Computed values

Formula & System & Theory & Remark & Oxygen K-edge absorption threshold shift ΔE relative to the same atom in the absence of the defect [eV] & O K-edge XAS centroid shift vs. the same atom in the defect-free structure [eV] \\
\hline
amorphous In-Ga-Zn oxide (In:Ga:Zn = 1:1:2) & O atom (neighbours Zn at 1.87 Å (which has 3 O), Zn at 2.06 Å (4 O), In at 2.23 Å (5 O), In at 2.30 Å (5 O); 3.11 Å from the defect) at an O vacancy (charge +2; the missing O was bonded to 2 In and 2 Zn; nearest metals Zn at 2.3 Å, In at 2.3 Å, In at 2.4 Å, Zn at 2.9 Å and Zn at 3.2 Å) & r2SCAN with a full core hole & such values missed their lab check; a learned potential made the glass; includes a lasting rearrangement of the glass & 0.08 & -0.23 \\
a-InGaO (In:Ga = 2:1) & O atom (neighbours Ga at 2.02 Å (which has 5 O), Ga at 2.02 Å (5 O), In at 2.11 Å (5 O), In at 2.36 Å (6 O); 3.03 Å from the defect) at an O vacancy (charge 0; the missing O was bonded to 2 In and 2 Ga; nearest metals In at 1.8 Å, Ga at 1.8 Å, In at 2.1 Å, Ga at 2.3 Å and Ga at 3.7 Å) & r2SCAN with half a core hole & such values missed their lab check; a learned potential made the glass & -0.11 & 0.11 \\
amorphous Ga-Zn oxide (Ga:Zn = 1:2) & O atom (neighbours Ga at 1.85 Å (which has 4 O), Zn at 2.02 Å (4 O), Zn at 2.03 Å (4 O), Zn at 2.20 Å (4 O); 2.89 Å from the defect) at an O vacancy (charge 0; the missing O was bonded to 2 Ga and 1 Zn; nearest metals Ga at 1.5 Å, Ga at 1.6 Å, Zn at 2.0 Å, Zn at 2.7 Å and Zn at 3.6 Å) & LAK with a full core hole on r2SCAN geometries & such values missed their lab check; a learned potential made the glass & -0.17 & 0.01 \\
a-InZnO (In:Zn = 2:1) & O atom (neighbours Zn at 1.97 Å (which has 4 O), In at 2.20 Å (5 O), In at 2.27 Å (7 O), In at 2.37 Å (6 O); 2.76 Å from the defect) at an O vacancy (charge +2; the missing O was bonded to 3 In; nearest metals In at 2.1 Å, In at 2.6 Å, In at 3.4 Å, In at 3.5 Å and In at 3.5 Å) & r2SCAN with half a core hole & such values missed their lab check; a learned potential made the glass & -0.43 & -0.19 \\
non-crystalline In–Ga–Zn oxide with [In]:[Ga]:[Zn] = 1:3:6 & O atom (neighbours Ga at 1.90 Å (which has 4 O), Zn at 1.97 Å (4 O), Zn at 2.02 Å (4 O), Zn at 2.09 Å (4 O); 1.88 Å from the defect) at an O vacancy (charge +2; the missing O was bonded to 1 Ga and 2 Zn; nearest metals Zn at 1.8 Å, Ga at 2.4 Å, Zn at 2.5 Å, Zn at 2.7 Å and Ga at 2.8 Å) & r2SCAN with half a core hole & such values missed their lab check; a learned potential made the glass; includes a lasting rearrangement of the glass & 0.27 & -0.30 \\
amorphous In-Ga-Zn oxide (In:Ga:Zn = 2:1:1) & O atom (neighbours Zn at 2.05 Å (which has 4 O), In at 2.15 Å (6 O), In at 2.17 Å (6 O), In at 2.20 Å (3 O); 3.39 Å from the defect) at an O vacancy (charge 0; the missing O was bonded to 1 In and 2 Ga; nearest metals In at 1.5 Å, Ga at 1.7 Å, Ga at 2.8 Å, Zn at 3.2 Å and Zn at 3.3 Å) & r2SCAN with a full core hole & such values missed their lab check; a learned potential made the glass & -0.01 & -0.19 \\
a-GaZnO (Ga:Zn = 1:1) & O atom (neighbours Ga at 1.81 Å (which has 4 O), Ga at 1.84 Å (4 O), Zn at 2.11 Å (4 O); 3.52 Å from the defect) at an O vacancy (charge +2; the missing O was bonded to 2 Ga and 1 Zn; nearest metals Zn at 2.5 Å, Ga at 2.9 Å, Ga at 2.9 Å, Zn at 2.9 Å and Ga at 3.1 Å) & r2SCAN with half a core hole & such values missed their lab check; a learned potential made the glass; includes a lasting rearrangement of the glass & -0.81 & -0.44 \\
a-GaZnO (Ga:Zn = 2:1) & O atom (neighbours Ga at 1.89 Å (which has 3 O), Ga at 1.89 Å (4 O), Zn at 1.95 Å (4 O); 3.06 Å from the defect) at an O vacancy (charge 0; the missing O was bonded to 3 Ga; nearest metals Ga at 1.3 Å, Ga at 1.8 Å, Ga at 2.9 Å, Zn at 3.4 Å and Ga at 3.5 Å) & r2SCAN with a full core hole & such values missed their lab check; a learned potential made the glass; includes a lasting rearrangement of the glass & -0.42 & 0.15 \\
non-crystalline In–Ga–Zn oxide with [In]:[Ga]:[Zn] = 5:1:6 & O atom (of a hydroxyl; neighbours Zn at 1.98 Å (which has 4 O), Zn at 2.00 Å (4 O), In at 2.20 Å (5 O); H at 1.007 Å; 1.01 Å from the defect) at interstitial H (charge +1; as a hydroxyl; nearest metals Zn at 2.4 Å, Zn at 2.4 Å, In at 2.6 Å, Ga at 2.7 Å and In at 2.9 Å) & r2SCAN with half a core hole & such values missed their lab check; a learned potential made the glass & 2.29 & 1.47 \\
amorphous InGaZnO4 of low density (5.24 g/cm³) & O atom (of a hydroxyl; neighbours Zn at 1.96 Å (which has 4 O), In at 2.13 Å (5 O); H at 0.966 Å; 0.97 Å from the defect) at interstitial H (charge +1; as a hydroxyl; nearest metals Zn at 2.5 Å, In at 2.7 Å, Ga at 3.2 Å, Ga at 3.4 Å and Zn at 3.5 Å) & r2SCAN with a full core hole & such values missed their lab check; a learned potential made the glass & 2.21 & 0.88 \\
a-GaZnO (Ga:Zn = 1:5) & O atom (neighbours Ga at 1.83 Å (which has 4 O), Zn at 2.04 Å (4 O), Zn at 2.08 Å (4 O), Zn at 2.23 Å (5 O); 3.88 Å from the defect) at an O vacancy (charge +2; the missing O was bonded to 4 Zn; nearest metals Zn at 1.6 Å, Zn at 1.9 Å, Zn at 2.2 Å, Zn at 2.5 Å and Zn at 3.1 Å) & r2SCAN with half a core hole & such values missed their lab check; a learned potential made the glass; includes a lasting rearrangement of the glass & -0.42 & -0.08 \\
non-crystalline In–Ga–Zn oxide with [In]:[Ga]:[Zn] = 10:1:1 & O atom (neighbours In at 2.06 Å (which has 5 O), In at 2.09 Å (6 O), In at 2.09 Å (6 O); 2.95 Å from the defect) at an O vacancy (charge 0; the missing O was bonded to 4 In; nearest metals In at 1.7 Å, In at 2.0 Å, In at 2.5 Å, In at 2.9 Å and Zn at 3.7 Å) & LAK with a full core hole on r2SCAN geometries & such values missed their lab check; a learned potential made the glass & -0.34 & -0.07 \\
a-InZnO (In:Zn = 1:2) & O atom (neighbours Zn at 2.02 Å (which has 4 O), In at 2.12 Å (5 O), Zn at 2.16 Å (5 O), In at 2.19 Å (4 O); 2.85 Å from the defect) at an O vacancy (charge 0; the missing O was bonded to 2 In and 1 Zn; nearest metals Zn at 1.6 Å, In at 1.7 Å, In at 1.8 Å, In at 3.3 Å and Zn at 3.6 Å) & LAK with a full core hole on r2SCAN geometries & such values missed their lab check; a learned potential made the glass & -0.34 & -0.07 \\
a-InZnO (In:Zn = 1:5) & O atom (neighbours Zn at 2.00 Å (which has 4 O), Zn at 2.00 Å (3 O), Zn at 2.14 Å (4 O), In at 2.22 Å (6 O); 3.25 Å from the defect) at an O vacancy (charge 0; the missing O was bonded to 4 Zn; nearest metals Zn at 1.6 Å, Zn at 1.8 Å, Zn at 1.8 Å, Zn at 2.2 Å and Zn at 2.7 Å) & r2SCAN with half a core hole & such values missed their lab check; a learned potential made the glass; it may ionize in a larger cell & -0.18 & 0.05 \\
amorphous In-Ga-Zn oxide (In:Ga:Zn = 3:2:1) & O atom (neighbours Ga at 1.91 Å (which has 5 O), In at 2.06 Å (6 O), In at 2.18 Å (6 O), In at 2.32 Å (6 O); 2.36 Å from the defect) at an O vacancy (charge +2; the missing O was bonded to 3 In and 1 Zn; nearest metals In at 2.3 Å, In at 2.3 Å, Zn at 2.5 Å, In at 2.5 Å and Ga at 3.4 Å) & r2SCAN with half a core hole & such values missed their lab check; a learned potential made the glass; includes a lasting rearrangement of the glass & 0.00 & -0.23 \\
a-InZnO (In:Zn = 5:1) & O atom (of a hydroxyl; neighbours In at 2.12 Å (which has 5 O), In at 2.21 Å (6 O); H at 0.993 Å; 0.99 Å from the defect) at interstitial H (charge +1; as a hydroxyl; nearest metals In at 2.6 Å, In at 2.7 Å, In at 2.8 Å, In at 2.9 Å and In at 3.1 Å) & LAK with a full core hole on r2SCAN geometries & such values missed their lab check; a learned potential made the glass & 1.93 & 1.07 \\
a-InGaO (In:Ga = 3:1) & O atom (of a hydroxyl; neighbours Ga at 2.08 Å (which has 6 O), In at 2.14 Å (5 O), Ga at 2.16 Å (5 O); H at 0.992 Å; 0.99 Å from the defect) at interstitial H (charge +1; as a hydroxyl; nearest metals In at 2.6 Å, Ga at 2.6 Å, Ga at 2.7 Å, In at 2.9 Å and In at 2.9 Å) & r2SCAN with a full core hole & such values missed their lab check; a learned potential made the glass & 1.95 & 0.82 \\
non-crystalline In–Ga–Zn oxide with [In]:[Ga]:[Zn] = 1:2:1 & O atom (neighbours Zn at 1.94 Å (which has 4 O), Ga at 1.98 Å (5 O), Zn at 2.08 Å (4 O), Ga at 2.15 Å (5 O); 2.52 Å from the defect) at an O vacancy (charge +2; the missing O was bonded to 1 In and 2 Zn; nearest metals Zn at 2.0 Å, In at 2.0 Å, Zn at 2.1 Å, Ga at 3.5 Å and In at 3.7 Å) & LAK with a full core hole on r2SCAN geometries & such values missed their lab check; a learned potential made the glass; includes a lasting rearrangement of the glass & -0.49 & -0.08 \\
a-InZnO (In:Zn = 1:1) & O atom (neighbours Zn at 1.93 Å (which has 3 O), In at 2.19 Å (6 O), In at 2.20 Å (6 O), In at 2.32 Å (5 O); 2.56 Å from the defect) at an O vacancy (charge +2; the missing O was bonded to 2 In and 2 Zn; nearest metals Zn at 2.4 Å, In at 2.5 Å, Zn at 2.7 Å, In at 2.8 Å and Zn at 2.9 Å) & LAK with a full core hole on r2SCAN geometries & such values missed their lab check; a learned potential made the glass & -0.19 & 0.03 \\
non-crystalline In–Ga–Zn oxide with [In]:[Ga]:[Zn] = 1:1:4 & O atom (of a hydroxyl; neighbours Zn at 1.97 Å (which has 5 O), Zn at 2.07 Å (5 O), Zn at 2.09 Å (5 O); H at 0.970 Å; 0.97 Å from the defect) at interstitial H (charge +1; as a hydroxyl; nearest metals Zn at 2.4 Å, Zn at 2.4 Å, Zn at 2.5 Å, Zn at 2.7 Å and In at 2.7 Å) & LAK with a full core hole on r2SCAN geometries & such values missed their lab check; a learned potential made the glass & 1.91 & 0.76 \\
non-crystalline In–Ga–Zn oxide with [In]:[Ga]:[Zn] = 4:2:3 & O atom (neighbours Ga at 1.90 Å (which has 4 O), Zn at 2.06 Å (4 O), In at 2.10 Å (4 O), In at 2.29 Å (5 O); 2.2 Å from the defect) at an O vacancy (charge +2; the missing O was bonded to 2 In, 1 Ga and 1 Zn; nearest metals In at 2.1 Å, Zn at 2.3 Å, Ga at 2.5 Å, In at 2.7 Å and In at 3.4 Å) & r2SCAN with a full core hole & such values missed their lab check; a learned potential made the glass & 0.25 & 0.01 \\
non-crystalline In–Ga–Zn oxide with [In]:[Ga]:[Zn] = 2:3:1 & O atom (of a hydroxyl; neighbours Ga at 1.87 Å (which has 4 O), Ga at 2.26 Å (5 O), In at 2.32 Å (6 O); H at 0.993 Å; 0.99 Å from the defect) at interstitial H (charge +1; as a hydroxyl; nearest metals Zn at 2.3 Å, Zn at 2.4 Å, Ga at 2.4 Å, Ga at 2.5 Å and In at 3.0 Å) & LAK with a full core hole on r2SCAN geometries & such values missed their lab check; a learned potential made the glass & 1.88 & 1.14 \\
amorphous In-Ga oxide (In:Ga = 1:2) & O atom (neighbours Ga at 1.85 Å (which has 4 O), Ga at 1.87 Å (4 O), Ga at 1.91 Å (4 O); 2.35 Å from the defect) at an O vacancy (charge +2; the missing O was bonded to 4 Ga; nearest metals Ga at 2.1 Å, Ga at 2.1 Å, Ga at 2.1 Å, Ga at 2.2 Å and Ga at 3.3 Å) & LAK with a full core hole on r2SCAN geometries & such values missed their lab check; a learned potential made the glass & 0.01 & 0.10 \\
a-GaZnO (Ga:Zn = 5:1) & O atom (of a hydroxyl; neighbours Ga at 1.90 Å (which has 4 O), Zn at 1.97 Å (4 O); H at 1.032 Å; 1.03 Å from the defect) at interstitial H (charge +1; as a hydroxyl; nearest metals Ga at 2.3 Å, Zn at 2.3 Å, Ga at 2.7 Å, Ga at 3.0 Å and Ga at 3.6 Å) & r2SCAN with a full core hole & such values missed their lab check; a learned potential made the glass & 0.96 & 1.19 \\
amorphous In-Ga oxide (In:Ga = 1:5) & O atom (neighbours Ga at 1.94 Å (which has 3 O), Ga at 1.94 Å (5 O), In at 2.12 Å (6 O); 3.54 Å from the defect) at an O vacancy (charge 0; the missing O was bonded to 3 Ga; nearest metals Ga at 1.9 Å, Ga at 2.2 Å, Ga at 2.4 Å, Ga at 2.6 Å and Ga at 3.9 Å) & r2SCAN with half a core hole & such values missed their lab check; a learned potential made the glass & -0.32 & 0.01 \\
a-InZnO (In:Zn = 1:3) & O atom (neighbours Zn at 1.95 Å (which has 4 O), Zn at 2.05 Å (5 O), In at 2.14 Å (4 O), In at 2.27 Å (6 O); 1.93 Å from the defect) at an O vacancy (charge +2; the missing O was bonded to 1 In and 3 Zn; nearest metals Zn at 2.3 Å, In at 2.3 Å, Zn at 2.6 Å, Zn at 2.7 Å and Zn at 2.7 Å) & r2SCAN with half a core hole & such values missed their lab check; a learned potential made the glass & -0.27 & -0.29 \\
non-crystalline In–Ga–Zn oxide with [In]:[Ga]:[Zn] = 1:4:1 & O atom (neighbours Ga at 1.83 Å (which has 4 O), Ga at 1.89 Å (4 O), Ga at 1.92 Å (4 O); 2.22 Å from the defect) at an O vacancy (charge +2; the missing O was bonded to 3 Ga; nearest metals Ga at 2.0 Å, Ga at 2.1 Å, Ga at 2.2 Å, Ga at 2.9 Å and Ga at 3.5 Å) & LAK with a full core hole on r2SCAN geometries & such values missed their lab check; a learned potential made the glass; includes a lasting rearrangement of the glass & 0.05 & 0.00 \\
non-crystalline In–Ga–Zn oxide with [In]:[Ga]:[Zn] = 4:1:1 & O atom (of a hydroxyl; neighbours In at 2.09 Å (which has 5 O), In at 2.28 Å (6 O), In at 2.41 Å (6 O); H at 0.972 Å; 0.97 Å from the defect) at interstitial H (charge +1; as a hydroxyl; nearest metals In at 2.5 Å, In at 2.5 Å, In at 2.8 Å, In at 3.0 Å and In at 3.3 Å) & r2SCAN with a full core hole & such values missed their lab check; a learned potential made the glass & 2.22 & 0.81 \\
amorphous In-Ga-Zn oxide (In:Ga:Zn = 3:1:1) & O atom (of a hydroxyl; neighbours In at 2.23 Å (which has 6 O), In at 2.24 Å (6 O), Zn at 2.34 Å (6 O); H at 0.974 Å; 0.97 Å from the defect) at interstitial H (charge +1; as a hydroxyl; nearest metals In at 2.4 Å, Zn at 2.5 Å, Zn at 2.6 Å, In at 2.6 Å and In at 2.6 Å) & LAK with a full core hole on r2SCAN geometries & such values missed their lab check; a learned potential made the glass & 1.84 & 0.86 \\
non-crystalline In–Ga–Zn oxide with [In]:[Ga]:[Zn] = 5:1:3 & O atom (of a hydroxyl; neighbours Ga at 1.97 Å (which has 4 O), In at 2.16 Å (5 O), Zn at 2.35 Å (5 O); H at 0.994 Å; 0.99 Å from the defect) at interstitial H (charge +1; as a hydroxyl; nearest metals Ga at 2.3 Å, In at 2.5 Å, Ga at 2.8 Å, In at 2.9 Å and Zn at 3.0 Å) & LAK with a full core hole on r2SCAN geometries & such values missed their lab check; a learned potential made the glass; includes a lasting rearrangement of the glass & 1.67 & 1.10 \\
Ga2O3 in the amorphous state & O atom (neighbours Ga at 1.83 Å (which has 4 O), Ga at 1.93 Å (5 O), Ga at 1.97 Å (4 O); 3.03 Å from the defect) at an O vacancy (charge 0; the missing O was bonded to 3 Ga; nearest metals Ga at 1.4 Å, Ga at 1.7 Å, Ga at 2.3 Å, Ga at 3.3 Å and Ga at 3.4 Å) & r2SCAN with half a core hole & such values missed their lab check; a learned potential made the glass; includes a lasting rearrangement of the glass & -0.98 & -0.04 \\
non-crystalline In–Ga–Zn oxide with [In]:[Ga]:[Zn] = 3:1:2 & O atom (neighbours Zn at 1.93 Å (which has 4 O), Zn at 2.11 Å (4 O), In at 2.18 Å (5 O), In at 2.33 Å (5 O); 2.49 Å from the defect) at an O vacancy (charge +2; the missing O was bonded to 1 In and 3 Zn; nearest metals Zn at 2.2 Å, In at 2.3 Å, Zn at 2.5 Å, Zn at 2.5 Å and Zn at 3.4 Å) & r2SCAN with half a core hole & such values missed their lab check; a learned potential made the glass & 0.21 & 0.04 \\